First-principles data

| Crystal | Symmetry | Case | Theory | Remark | Result |
|---|---|---|---|---|---|
| tetragonal IrV | - | Ge at the Ir position (Ge_Ir), 1 out of 16 | DFT (PBEsol) | - | substitution energy 0.10 eV |
| silver cadmium aluminum oxide AgCd2AlO4 | I-42m, No. 121 | - | HISS+SOC | - | calculated largest energy gap near the Fermi level 2.195 eV; calculated energy gap between occupied and unoccupied states 2.195 eV |
| Cr2PdTe6 | P-31m | - | PBEsol+DMFT | - | largest screened d-shell local moment in the paramagnetic phase 3.190 Bohr magnetons; maximum short-time (τ = 0) d-shell moment 3.436 Bohr magnetons |
| lanthanum titanium oxide La2Ti2O7 | C2/m, No. 12 | (110) surface plane, film 5.8 angstroms in thickness | r2SCAN+rVV10 | - | VBM depth below vacuum 6.30 eV |
| (100)-oriented intermetallic WRh3 surface | I4/mmm, No. 139 | film 9.5 angstroms in thickness | hybrid DFT (HSE06) | - | density of states within about 0.2 eV of the Fermi energy 0.521 states/eV per atom |
| Ba2Ir3O8 | C2/m | (110) surface, 11.1 Å film | r2SCAN+D3(BJ)-ATM | doubtful: it includes the strain energy of another functional's geometry | surface energy σ 0.93 J m-2 |
| tantalum iron phosphide TaFeP | Pnma, No. 62 | - | AM05 | doubtful: it includes the strain energy of another functional's geometry | heat of formation -1.02 eV per atom |
| BiSb3Ge2O10 | P1 | - | MACE-MPA-0+D3(BJ) (machine-learned potential) | - | mean atomic volume 14.8 Å³/atom |
| A15 Mo3Si | Pm-3n | Pd substituting for Si, 12.5% Pd | DFT (r2SCAN) | - | density of states within about 0.4 eV of the Fermi energy 0.462 states/eV per atom |
| iron boride Fe3B | Pnma, No. 62 | (010) surface plane, film 6.5 angstroms in thickness | PBEsol+SOC | - | work function φ 3.99 eV |
| RbBeF3 | P212121 | (001) surface, 18.8 Å film | DFT (r2SCAN) | - | E_vac − E_CBM 0.34 eV |
| BPSe4 | P222, No. 16 | S at the Se position (S_Se) (site 1 of 2), 1 out of 32 | r2SCAN+D3(BJ)-ATM | doubtful: it includes the strain energy of another functional's geometry | substitution energy -0.45 eV |